Relaxed structures from a DFT study of an ordered monolayer of the thiol C12H26S (R-SH → RS* + ½ H2, R = dodecyl) on bare ZrN(100)

They can include metastable forms, forms that only their symmetry keeps from distorting, and reference structures, such as a clean host or a free molecule. Many lattices were held, and may come from another functional. Learned potentials proposed many of the starting structures, and made any amorphous part.

A slab (12 C, 25 H, 8 N, 1 S and 8 Zr atoms), relaxed in rev-vdW-DF2 with the first 8 atoms held:
54
Lattice="4.4883 0.8977 0 -0.8977 4.4883 0 0 0 42" pbc="T T F"
N 0 0 1
Zr 2.244 0.449 1
Zr -0.449 2.244 1
N 1.795 2.693 1
Zr 0 0 3.289
N 2.244 0.449 3.289
N -0.449 2.244 3.289
Zr 1.795 2.693 3.289
Zr -0.442 2.252 5.584
Zr 1.342 4.929 5.576
N 4.478 0.906 5.66
N 1.808 2.686 5.665
N -0.399 2.32 7.813
N 1.298 4.864 7.793
Zr 4.472 0.907 7.919
Zr 1.811 2.679 7.921
S 3.021 1.565 10.12
H -0.389 2.791 10.599
C 3.852 2.791 11.199
H 0.319 1.454 11.533
H 2.04 3.633 12.011
C 2.97 3.166 12.385
H -0.547 4.152 12.841
H 2.671 2.242 12.918
C 3.661 4.115 13.365
H 0.124 2.767 13.71
H 1.836 4.898 14.226
C 2.786 4.447 14.574
H 0.135 0.946 15.077
H 2.502 3.505 15.085
C 4.351 0.895 15.58
H -0.079 4.04 15.92
H 2.518 1.647 16.451
C 3.471 1.198 16.792
H -0.081 2.179 17.32
H 2.297 4.734 17.288
C 4.131 2.124 17.813
H 0.595 0.776 18.156
H 2.297 2.881 18.68
C 3.244 2.419 19.022
H 2.955 1.464 19.504
H -0.291 3.384 19.579
C 3.905 3.326 20.059
H 0.361 1.962 20.402
H 2.081 4.107 20.925
C 3.014 3.618 21.266
H 2.7 2.66 21.727
H -0.491 4.55 21.862
C 3.689 4.49 22.324
H 0.134 3.101 22.656
H 2.767 0.798 23.231
C 2.795 4.768 23.533
H 2.5 3.829 24.03
H 4.204 0.91 24.278

A slab (12 C, 25 H, 8 N, 1 S and 8 Zr atoms), relaxed in rev-vdW-DF2 with the first 8 atoms held:
54
Lattice="4.4883 0.8977 0 -0.8977 4.4883 0 0 0 42" pbc="T T F"
N 0 0 1
Zr 2.244 0.449 1
Zr -0.449 2.244 1
N 1.795 2.693 1
Zr 0 0 3.289
N 2.244 0.449 3.289
N -0.449 2.244 3.289
Zr 1.795 2.693 3.289
Zr 2.236 0.454 5.576
Zr -0.44 2.239 5.584
N 1.803 2.704 5.66
N 3.584 5.374 5.663
N 2.17 0.498 7.791
N -0.372 2.195 7.814
Zr 1.804 2.71 7.919
Zr 3.577 5.373 7.92
S 2.459 4.172 10.117
H 0.096 2.205 10.615
C 3.685 3.358 11.209
H 3.246 2.408 11.558
H 0.043 4.283 11.992
C -0.433 3.364 12.381
H 1.439 2.39 12.878
H 3.129 4.578 12.899
C 0.501 2.688 13.386
H 0.039 1.747 13.745
H 1.287 4.525 14.218
C 0.823 3.587 14.58
H 2.689 2.639 15.136
H -0.125 3.891 15.069
C 1.735 2.934 15.617
H 1.272 1.993 15.973
H 2.497 4.778 16.46
C 2.029 3.839 16.814
H 1.071 4.14 17.286
H 3.885 2.89 17.401
C 2.926 3.19 17.868
H 2.456 2.251 18.22
H -0.799 4.133 18.716
C 3.208 4.096 19.066
H 2.247 4.406 19.524
H 0.559 2.232 19.675
C -0.402 2.543 20.131
H 3.602 2.507 20.479
H 0.379 4.372 20.991
C -0.121 3.445 21.334
H 3.406 4.666 21.78
H 1.694 2.453 21.959
C 0.733 2.772 22.408
H 0.231 1.844 22.739
H 1.53 4.591 23.319
C 1.004 3.667 23.617
H 0.062 3.968 24.106
H 1.625 3.155 24.369

A slab (12 C, 25 H, 8 N, 1 S and 8 Zr atoms), relaxed in rev-vdW-DF2 with the first 8 atoms held:
54
Lattice="4.4883 0.8977 0 -0.8977 4.4883 0 0 0 42" pbc="T T F"
N 0 0 1
Zr 2.244 0.449 1
Zr -0.449 2.244 1
N 1.795 2.693 1
Zr 0 0 3.289
N 2.244 0.449 3.289
N -0.449 2.244 3.289
Zr 1.795 2.693 3.289
Zr -0.445 2.252 5.575
Zr 1.34 4.928 5.584
N 4.476 0.904 5.661
N 1.804 2.683 5.663
N -0.404 2.316 7.792
N 1.295 4.861 7.816
Zr 4.472 0.908 7.919
Zr 1.812 2.684 7.92
S 3.304 2.004 10.12
H 0.953 4.608 10.612
C 2.519 0.765 11.216
H 2.424 4.606 11.609
H 0.876 1.967 11.929
C 1.744 1.429 12.35
H 2.385 2.188 12.834
H -0.237 4.126 12.922
C 1.274 0.424 13.403
H 1.256 4.391 13.828
H 4.051 2.437 14.114
C 0.477 1.077 14.531
H 1.065 1.913 14.956
H 3.135 4.636 15.224
C 0.095 0.11 15.651
H 0.12 4.175 16.095
H 2.803 2.04 16.311
C 3.743 1.654 16.75
H -0.213 1.643 17.144
H 2 4.3 17.511
C 3.413 0.709 17.904
H 3.458 4.829 18.354
H 1.602 1.706 18.544
C 2.552 1.352 18.991
H 3.062 2.258 19.372
H 0.83 3.998 19.779
C 1.344 4.903 20.158
H 2.294 4.545 20.602
H 0.431 1.408 20.809
C 1.388 1.062 21.248
H 1.895 1.975 21.617
H -0.321 3.717 22.059
C 0.197 4.622 22.427
H 1.155 4.268 22.856
H 3.777 2.044 23.12
C 0.257 0.8 23.52
H 0.778 1.681 23.933
H 0.049 0.108 24.352

A slab (24 C, 50 H, 20 N, 2 S and 20 Zr atoms), relaxed in rev-vdW-DF2 with the first 20 atoms held:
116
Lattice="0 11.6696 0 -4.4883 -0.8977 0 0 0 42" pbc="T T F"
Zr -2.244 -0.449 1
N 0 0 1
N -2.693 1.795 1
Zr -0.449 2.244 1
Zr -3.142 4.04 1
N -0.898 4.488 1
N -3.591 6.284 1
Zr -1.346 6.732 1
Zr -4.04 8.528 1
N -1.795 8.977 1
N -2.244 -0.449 3.289
Zr 0 0 3.289
Zr -2.693 1.795 3.289
N -0.449 2.244 3.289
N -3.142 4.04 3.289
Zr -0.898 4.488 3.289
Zr -3.591 6.284 3.289
N -1.346 6.732 3.289
N -4.04 8.528 3.289
Zr -1.795 8.977 3.289
Zr -1.355 6.719 5.548
Zr -2.26 -0.438 5.554
Zr -0.427 2.255 5.585
Zr -3.114 4.035 5.583
N -3.603 6.278 5.636
Zr -4.058 8.526 5.599
N -1.811 8.975 5.625
N -0.015 0.003 5.655
N -2.671 1.799 5.666
N -0.874 4.493 5.668
N -0.37 2.316 7.822
N -3.047 4.002 7.821
N -1.431 6.762 7.761
Zr -1.83 8.966 7.791
N -2.309 11.162 7.771
Zr -0.025 0 7.905
Zr -2.647 1.78 7.923
Zr -0.852 4.522 7.911
Zr -3.605 6.27 7.882
N -4.072 8.521 7.938
S -1.496 0.641 10.133
S -4.352 4.971 10.132
H -1.876 7.204 10.22
H -0.091 2.564 10.597
H -4.476 7.844 10.921
C -1.122 6.894 10.973
C -0.703 1.886 11.22
H -2.404 3.213 11.318
H -1.656 6.257 11.696
C -0.519 8.112 11.664
H -2.278 9.388 11.661
H -0.006 1.346 11.886
C -1.737 2.673 12.018
H -0.441 4.36 12.413
H -4.237 6.877 12.383
C -1.571 8.949 12.394
H -2.384 1.973 12.578
H -0.367 10.736 12.58
C -1.106 3.682 12.981
H -2.844 4.965 13.01
H -2.174 8.289 13.048
C -0.956 10.065 13.234
H -2.68 -0.304 13.279
H -0.454 3.154 13.705
C -2.152 4.5 13.74
H -0.91 6.253 14.019
H -0.236 9.623 13.952
C -1.995 10.879 14.001
H -0.752 0.954 14.316
H -2.78 3.825 14.353
C -1.545 5.583 14.632
H -2.625 10.196 14.605
H -3.278 6.88 14.65
C -1.38 0.268 14.915
H -3.11 1.563 14.978
H -0.858 5.113 15.364
C -2.586 6.415 15.38
H -1.354 8.178 15.631
H -0.688 11.446 15.629
C -2.419 1.073 15.693
H -1.176 2.816 16.018
H -3.212 5.748 16.003
H -3.047 0.383 16.29
C -1.97 7.504 16.258
H -3.699 8.807 16.313
C -1.811 2.131 16.612
H -3.529 3.441 16.648
H -1.267 7.038 16.976
C -3.001 8.329 17.029
H -1.126 1.641 17.333
H -1.766 10.087 17.289
C -2.858 2.941 17.375
H -1.595 4.661 17.735
H -3.622 7.656 17.65
C -2.371 9.403 17.916
H -3.504 2.254 17.954
H -4.114 10.68 18.019
C -2.26 3.99 18.311
H -3.967 5.312 18.291
H -1.655 8.926 18.614
C -3.39 10.213 18.716
H -2.157 0.301 18.942
C -3.314 4.825 19.04
H -1.611 3.49 19.058
H -2.054 6.572 19.399
H -3.985 9.53 19.353
C -2.753 -0.372 19.584
H -3.972 4.155 19.623
H -0.012 1.828 19.705
C -2.711 5.886 19.96
H -2.032 10.828 20.279
C -3.772 0.446 20.377
H -3.492 6.493 20.446
H -2.103 5.422 20.754
H -3.285 1.239 20.968
H -4.342 -0.192 21.073

A slab (24 C, 50 H, 20 N, 2 S and 20 Zr atoms), relaxed in rev-vdW-DF2 with the first 20 atoms held:
116
Lattice="-3.5906 6.2836 0 -6.2836 -3.5906 0 0 0 42" pbc="T T F"
Zr -6.732 -1.347 1
N -4.488 -0.898 1
Zr -2.244 -0.449 1
N 0 0 1
N -7.181 0.898 1
Zr -4.937 1.346 1
N -2.693 1.795 1
Zr -7.63 3.142 1
N -5.386 3.591 1
Zr -3.142 4.04 1
N -6.732 -1.347 3.289
Zr -4.488 -0.898 3.289
N -2.244 -0.449 3.289
Zr 0 0 3.289
Zr -7.181 0.898 3.289
N -4.937 1.346 3.289
Zr -2.693 1.795 3.289
N -7.63 3.142 3.289
Zr -5.386 3.591 3.289
N -3.142 4.04 3.289
Zr -6.75 -1.335 5.565
N -4.488 -0.897 5.629
Zr -2.227 -0.461 5.571
Zr -4.925 1.364 5.564
Zr -7.644 3.125 5.574
Zr -3.142 4.043 5.612
N -0.007 0.005 5.66
N -7.178 0.903 5.653
N -2.688 1.792 5.654
N -5.392 3.586 5.66
N -6.696 -1.275 7.788
Zr -4.484 -0.896 7.772
N -2.281 -0.523 7.803
N -4.855 1.317 7.776
N -7.706 3.177 7.822
Zr -0.044 0.009 7.917
Zr -7.175 0.93 7.913
Zr -2.652 1.803 7.914
Zr -5.397 3.547 7.913
N -3.143 4.042 7.97
S -6.054 1.976 10.127
S -1.269 1.094 10.156
H -2.982 -0.6 10.312
H -7.979 3.322 10.767
H -8.863 1.028 10.947
C -2.334 -0.092 11.058
C -7.359 2.557 11.27
H -1.702 -0.876 11.505
H -3.721 1.45 11.668
C -8.235 1.411 11.778
H -4.88 -0.742 11.905
H -7.595 0.562 12.086
C -3.193 0.59 12.12
H -6.85 3.05 12.116
H -9.743 2.71 12.627
C -4.215 -0.378 12.714
H -4.365 3.918 12.703
H -2.538 0.998 12.914
C -9.119 1.852 12.945
H -3.691 -1.271 13.107
H -5.622 1.097 13.444
C -3.727 4.335 13.509
H -6.726 -1.158 13.57
C -5.075 0.214 13.827
H -8.472 2.24 13.758
H -3.099 3.491 13.852
H -1.608 -0.584 14.318
C -6.062 -0.81 14.387
H -6.201 3.386 14.433
H -4.424 0.587 14.643
H -5.502 -1.707 14.719
C -4.603 4.83 14.661
H -7.493 0.587 15.223
C -5.545 3.774 15.237
H -2.243 1.875 15.306
C -6.91 -0.296 15.549
H -3.951 5.218 15.469
H -4.958 2.904 15.589
H -3.388 -1.095 16.029
C -1.573 2.235 16.112
H -8.047 2.911 16.153
H -6.243 0.065 16.357
H -0.986 1.351 16.429
C -6.408 4.308 16.382
H -4.044 1.325 17.041
C -7.377 3.274 16.957
H -3.003 3.616 16.969
H -5.748 4.682 17.19
H -6.81 2.387 17.3
C -2.418 2.731 17.285
H -5.193 -1.579 17.766
C -3.364 1.67 17.845
H -3.593 6.028 17.899
C -4.629 -2.467 18.111
H -8.031 -0.502 18.093
H -2.781 0.778 18.146
C -9.193 2.793 18.696
H -4.766 3.06 18.729
H -5.823 0.766 18.767
H -3.957 -2.102 18.913
H -8.632 1.9 19.032
C -4.193 2.161 19.031
H -6.997 -2.058 19.521
C -5.156 1.109 19.582
H -1.807 -0.76 19.674
H -3.514 2.495 19.84
C -6.431 -2.945 19.861
H -4.582 0.218 19.897
C -1.109 -0.389 20.444
H -6.597 2.498 20.451
H -5.748 -2.584 20.653
C -5.998 1.622 20.749
H -4.153 5.021 20.836
H -6.692 0.851 21.12
H -1.712 0.029 21.266
H -5.358 1.931 21.592

A slab (24 C, 50 H, 20 N, 2 S and 20 Zr atoms), relaxed in rev-vdW-DF2 with the first 20 atoms held:
116
Lattice="0 11.6696 0 -4.4883 -0.8977 0 0 0 42" pbc="T T F"
Zr -2.244 -0.449 1
N 0 0 1
N -2.693 1.795 1
Zr -0.449 2.244 1
Zr -3.142 4.04 1
N -0.898 4.488 1
N -3.591 6.284 1
Zr -1.346 6.732 1
Zr -4.04 8.528 1
N -1.795 8.977 1
N -2.244 -0.449 3.289
Zr 0 0 3.289
Zr -2.693 1.795 3.289
N -0.449 2.244 3.289
N -3.142 4.04 3.289
Zr -0.898 4.488 3.289
Zr -3.591 6.284 3.289
N -1.346 6.732 3.289
N -4.04 8.528 3.289
Zr -1.795 8.977 3.289
Zr -3.132 4.053 5.549
N -2.692 1.795 5.62
Zr -0.448 2.244 5.594
N -0.886 4.495 5.638
Zr -1.355 6.742 5.583
Zr -4.032 8.523 5.586
Zr -2.255 11.205 5.556
N -3.598 6.284 5.668
N -1.787 8.977 5.669
N -0.013 11.663 5.653
N -2.327 -0.419 7.78
Zr -2.692 1.8 7.788
N -3.059 4.012 7.765
N -1.409 6.78 7.813
N -3.974 8.483 7.815
Zr -0.023 -0.005 7.905
N -0.449 2.246 7.931
Zr -0.886 4.498 7.882
Zr -3.599 6.254 7.914
Zr -1.792 9.006 7.922
S -0.179 5.785 10.125
S -1.061 10.523 10.143
H -2.734 3.442 10.249
H -3.564 8.284 10.447
H -0.228 2.92 10.938
C -3.479 3.802 10.991
C -4.243 8.82 11.143
H -0.979 8.018 11.646
H -3.642 9.61 11.624
H -2.472 1.269 11.743
C -4.166 2.63 11.686
H -2.917 4.414 11.715
H -3.028 6.622 12.163
C -0.323 8.74 12.163
C -3.182 1.743 12.45
H -0.444 3.919 12.383
H -4.465 0.002 12.608
C -3.715 7.075 12.905
H -0.959 9.284 12.886
H -2.57 2.376 13.122
H -0.393 6.181 13.192
C -3.873 0.658 13.276
H -2.18 10.995 13.394
H -3.098 7.775 13.501
C -4.279 5.979 13.808
H -2.478 4.773 13.858
H -0.116 2.029 13.963
C -2.888 -0.181 14.088
H -4.169 9.76 14.346
H -0.501 7.324 14.532
C -3.211 5.199 14.573
H -2.273 0.489 14.72
H -4.37 3.384 14.793
C -3.557 10.436 14.973
H -1.842 9.124 15.097
H -2.631 5.893 15.212
C -3.789 4.076 15.433
H -2.016 2.834 15.49
H -4.269 -0.736 15.662
C -2.558 9.614 15.786
H -3.821 7.874 16.045
H -0.031 5.402 16.148
C -2.732 3.287 16.205
H -1.949 10.293 16.414
H -3.928 1.503 16.475
C -3.209 8.551 16.671
H -2.135 3.983 16.826
H -1.485 7.248 16.774
H -1.58 0.914 17.143
C -3.323 2.194 17.094
H -3.92 9.039 17.368
C -2.197 7.732 17.472
H -3.428 5.97 17.737
H -4.033 2.651 17.811
C -2.27 1.396 17.863
H -1.586 8.412 18.095
H -3.515 -0.344 18.189
C -2.834 6.665 18.361
H -1.647 2.089 18.46
H -1.087 5.401 18.488
C -2.868 0.331 18.782
H -1.152 10.691 18.779
H -3.559 7.144 19.049
C -1.812 5.873 19.177
H -3.537 0.819 19.519
H -3.022 4.079 19.469
C -1.815 11.174 19.521
H -1.223 6.574 19.797
H -3.063 9.418 19.876
H -1.167 0.18 20.109
C -2.446 4.805 20.067
C -2.416 10.11 20.44
H -1.685 4.245 20.634
H -3.142 5.258 20.794
H -1.632 9.511 20.932
H -3.033 10.57 21.229

A slab (12 C, 25 H, 12 N, 1 S and 12 Zr atoms), relaxed in rev-vdW-DF2 with the first 12 atoms held:
62
Lattice="-3.5906 6.2836 0 -4.4883 -0.8977 0 0 0 42" pbc="T T F"
Zr -2.244 -0.449 1
N 0 0 1
Zr -4.937 1.347 1
N -2.693 1.795 1
N -5.386 3.591 1
Zr -3.142 4.04 1
N -2.244 -0.449 3.289
Zr 0 0 3.289
N -4.937 1.347 3.289
Zr -2.693 1.795 3.289
Zr -5.386 3.591 3.289
N -3.142 4.04 3.289
Zr -2.244 -0.448 5.596
N 0 0 5.626
Zr -4.949 1.355 5.558
N -2.704 1.794 5.648
Zr -3.128 4.034 5.563
N -5.375 3.592 5.658
Zr -0.002 0.003 7.797
N -4.999 1.29 7.785
N -3.083 4.099 7.797
N -2.243 -0.448 7.934
Zr -2.717 1.814 7.899
Zr -5.358 3.579 7.908
S -3.915 2.806 10.142
H -5.479 0.976 10.321
H -3.183 -0.044 10.706
C -4.746 1.43 11.015
C -3.79 0.365 11.543
H -4.314 5.903 11.521
H -5.332 1.867 11.84
H -6.584 4.002 12.107
C -4.54 -0.773 12.243
H -3.067 0.827 12.24
H -4.184 3.776 12.907
C -7.217 4.469 12.888
H -0.712 0.557 13.021
H -1.964 2.776 13.574
C -3.514 4.282 13.626
H -6.525 4.972 13.591
H -4.074 1.626 14.301
C -2.635 3.244 14.32
H -4.174 4.76 14.378
H -1.839 0.679 15.01
C -3.426 2.147 15.033
H -6.457 2.852 15.046
H -3.951 -0.517 15.704
C -2.539 1.126 15.744
H -4.115 2.61 15.766
C -3.312 0.006 16.442
H -5.303 4.835 16.387
H -1.903 1.648 16.485
H -2.902 4.522 17.114
C -5.993 5.275 17.135
H -4.005 0.445 17.186
H -5.14 2.672 17.796
C -6.747 4.149 17.844
H -5.348 5.801 17.865
C -5.82 3.143 18.526
H -7.434 4.587 18.591
H -1.899 3.236 19.02
H -5.193 3.633 19.289

A slab (12 C, 25 H, 12 N, 1 S and 12 Zr atoms), relaxed in rev-vdW-DF2 with the first 12 atoms held:
62
Lattice="-3.5906 6.2836 0 -4.4883 -0.8977 0 0 0 42" pbc="T T F"
Zr -2.244 -0.449 1
N 0 0 1
Zr -4.937 1.347 1
N -2.693 1.795 1
N -5.386 3.591 1
Zr -3.142 4.04 1
N -2.244 -0.449 3.289
Zr 0 0 3.289
N -4.937 1.347 3.289
Zr -2.693 1.795 3.289
Zr -5.386 3.591 3.289
N -3.142 4.04 3.289
N -0.011 -0.002 5.648
Zr -4.938 1.345 5.593
N -2.696 1.796 5.626
Zr -3.134 4.052 5.559
Zr -5.844 5.823 5.562
N -5.375 3.593 5.657
N -2.327 -0.42 7.801
Zr -2.691 1.791 7.801
N -3.065 4.009 7.781
N -4.936 1.347 7.932
Zr -5.366 3.612 7.903
Zr -3.607 6.261 7.896
S -4.248 4.824 10.125
H -1.86 1.443 10.477
H -6.468 5.505 10.829
C -5.449 5.679 11.216
C -1.586 0.887 11.402
H -4.988 0.159 11.525
H -2.511 3.518 11.906
H -5.389 5.168 12.192
H -3.419 1.273 12.491
C -2.336 1.474 12.598
H -5.528 2.295 12.836
C -2.124 2.976 12.789
H -7.628 4.631 13.349
H -2.019 0.932 13.511
H -3.876 3.228 14.04
C -2.805 3.509 14.053
C -7.175 4.126 14.225
H -6.104 4.41 14.217
H -4.595 0.391 14.834
H -2.376 3.004 14.94
H -4.397 5.26 15.534
C -3.328 5.547 15.511
H -3.035 0.17 15.629
C -4.103 -0.119 15.686
H -5.093 2.417 16.318
H -7.353 4.142 16.38
C -4.693 0.398 16.999
H -1.269 0.996 17.07
H -3.519 2.215 17.087
C -4.582 1.915 17.163
H -4.183 -0.098 17.849
H -5.538 4.479 17.819
C -5.16 2.431 18.482
H -1.737 3.034 18.55
C -5.032 3.946 18.643
H -3.975 4.259 18.631
H -4.651 1.925 19.323
H -5.475 4.294 19.589

A slab (12 C, 25 H, 12 N, 1 S and 12 Zr atoms), relaxed in rev-vdW-DF2 with the first 12 atoms held:
62
Lattice="-3.5906 6.2836 0 -4.4883 -0.8977 0 0 0 42" pbc="T T F"
Zr -2.244 -0.449 1
N 0 0 1
Zr -4.937 1.347 1
N -2.693 1.795 1
N -5.386 3.591 1
Zr -3.142 4.04 1
N -2.244 -0.449 3.289
Zr 0 0 3.289
N -4.937 1.347 3.289
Zr -2.693 1.795 3.289
Zr -5.386 3.591 3.289
N -3.142 4.04 3.289
N -0.01 -0.001 5.647
Zr -4.936 1.346 5.593
N -2.694 1.796 5.627
Zr -3.133 4.053 5.562
Zr -5.842 5.822 5.557
N -5.375 3.592 5.66
N -2.32 -0.418 7.783
Zr -2.693 1.792 7.798
N -3.067 4.006 7.794
N -4.936 1.348 7.937
Zr -5.365 3.616 7.906
Zr -3.601 6.258 7.896
S -4.311 4.902 10.138
H -2.712 -0.028 10.295
H -5.107 0.518 10.814
C -1.915 -0.308 11.015
H -2.815 2.419 11.322
C -1.243 0.934 11.594
H -5.994 5.384 11.808
C -2.232 1.962 12.149
H -5.253 2.652 12.326
H -0.545 0.623 12.392
H -2.897 4.712 12.669
H -2.973 1.454 12.795
C -6.022 2.162 12.954
C -2.484 4.121 13.509
H -5.477 1.687 13.794
H -3.541 -0.216 14.035
H -3.353 3.625 13.981
H -5.325 4.475 14.154
C -6.307 4.141 14.538
C -7.138 5.373 14.897
H -3.709 5.981 15.038
H -3.386 1.839 15.409
H -6.088 3.555 15.451
C -3.064 -0.163 16.144
H -1.962 -0.058 16.113
H -4.797 1.134 16.204
C -3.694 1.224 16.277
H -3.596 3.949 16.749
H -6.876 5.516 17.045
H -5.039 3.292 17.522
C -3.337 1.965 17.566
C -3.94 3.37 17.627
H -2.235 2.032 17.662
H -3.684 1.376 18.438
C -3.605 4.128 18.91
H -4.065 5.129 18.918
H -2.515 4.258 19.023
H -3.968 3.585 19.798
